Simulation summary

| Compound | Symmetry | Case | Functional | Result |
|---|---|---|---|---|
| ordered Zr₀.₅Ti₄.₅Ge₃ | Amm2, #38 | - | PBE | atomic volume 16.7 Å³/atom |
| wurtzite BP | P63mc | +1% biaxial strain in the (0001) plane, other dimensions held | LDA | hole conductivity effective mass (directional harmonic mean) 0.372 m_0; elastic strain energy 3.372 meV per atom; mean biaxial stress (tension positive) 4.680 GPa |